DFT results

Ag2MgSiO4 [I-4], (100) surface / DFT (r2SCAN) / γ$_{surf}$: 1.10 J/m2